DFT results

wurtzite GaN containing 4.17 at.% boron relative to total cations, (0001)-oriented film at -2% biaxial strain, single Ga46B2N48 special quasirandom structure by r2SCAN+rVV10 -> cell volume normalized per cation site 21.40 Å3, c/a 1.679, mean wurtzite internal parameter u 0.3716, half the trace of the in-plane stress tensor (tensile positive) -10.0 GPa
wurtzite GaN containing 16.7 at.% lanthanum relative to total cations, zero pressure, one Ga40La8N48 SQS by r2SCAN+rVV10 -> cell volume normalized per cation site 25.34 Å3, c/a 1.609, mean wurtzite internal parameter u 0.3801
wurtzite AlN with Sc on 50% of the cation sites, (0001) film at +2% biaxial strain, one quasi-random Al24Sc24N48 cell by r2SCAN+rVV10 -> cell volume normalized per cation site 23.69 Å3, c/a 1.330, mean wurtzite internal parameter u 0.4478, half the trace of the in-plane stress tensor (tensile positive) 2.3 GPa
tetragonal (P42/nmc) HfO2 with La on 6.25% of the cation sites, Ce on 3.12% of the cation sites and compensating vacancies on 1.56% of the O sites, stress-free, one quasi-random Hf29La2CeO63 cell by r2SCAN+rVV10 (remark: the tetragonal cell is distorted, and is tetragonal only on average) -> cell volume normalized per cation site 33.84 Å3
Sc-doped polar orthorhombic ZrO2 (Pca2₁) with Sc on 12.5% of cation sites and charge-compensating vacancies on 3.12% of O sites, zero stress, single Zr28Sc4O62 SQS, lowest-energy unconstrained switching path found, 32 f.u. reversed by r2SCAN+rVV10 (remark: the polar phase is strongly distorted) -> volume per cation at the transition state 33.64 Å3, theoretical bandgap energy (at the transition state) 4.21 eV
wurtzite GaN containing 33.3 at.% yttrium relative to total cations, (0001) layer, +3% biaxial strain, one quasi-random Ga32Y16N48 structure, lowest polarization-inversion path found with no constraint on the path, 48 formula units by r2SCAN+rVV10 -> volume per cation at the transition state 27.47 Å3, ratio of lattice constants c/a at the transition state 1.480, theoretical bandgap energy (at the transition state) 1.69 eV
wurtzite AlN containing 50 at.% yttrium relative to total cations, zero pressure, one Al24Y24N48 SQS by r2SCAN+rVV10 -> cell volume normalized per cation site 27.46 Å3, c/a 1.465, mean wurtzite internal parameter u 0.4088
Hf0.5Zr0.5O2, polar orthorhombic Pca21 structure, O sublattice 1.56% vacant with no charge compensation, (001) film with ε_xx = ε_yy = -2% in the film plane, one Hf16Zr16O63 SQS supercell, homogeneous reversal via space group Pbcm, O atoms traversing the cation planes by r2SCAN+rVV10 -> volume per cation at the transition state 32.14 Å3, theoretical bandgap energy (at the transition state) 2.16 eV
HfO2 in the tetragonal P42/nmc phase with 6.25% titanium substitution on the cation sublattice, Hf30Ti2O64 SQS supercell, one configuration, matched to the polar phase's (111) plane at -2% biaxial strain, own lowest-energy orientation by r2SCAN+rVV10 (remark: the tetragonal cell is distorted, and is tetragonal only on average) -> cell volume normalized per cation site 33.72 Å3, half the trace of the in-plane stress tensor (tensile positive) 2.6 GPa
Ga-doped polar orthorhombic Hf0.5Zr0.5O2 (Pca2₁) with Ga on 6.25% of cation sites and charge-compensating vacancies on 1.56% of O sites, (001) thin film, in-plane biaxial strain +1%, one Hf15Zr15Ga2O63 quasirandom supercell, homogeneous ferroelectric switching along the polar/spacer layer-exchange path by r2SCAN+rVV10 -> volume per cation at the transition state 34.03 Å3, theoretical bandgap energy (at the transition state) 3.97 eV
Ge-substituted Al0.67Sc0.33N in the rocksalt structure (cation-site occupancy: 12.5% Ge, 4.17% compensating vacancies), zero pressure, one Al24Sc16Ge6N48 SQS by r2SCAN+rVV10 -> cell volume normalized per cation site 18.93 Å3
La-doped polar orthorhombic Hf0.5Zr0.5O2 (Pca2₁) with La on 6.25% of cation sites and charge-compensating vacancies on 1.56% of O sites, (111) thin film, in-plane biaxial strain -1%, one Hf15Zr15La2O63 quasirandom supercell, homogeneous ferroelectric switching along the polar/spacer layer-exchange path by r2SCAN+rVV10 -> volume per cation at the transition state 33.94 Å3, theoretical bandgap energy (at the transition state) 4.27 eV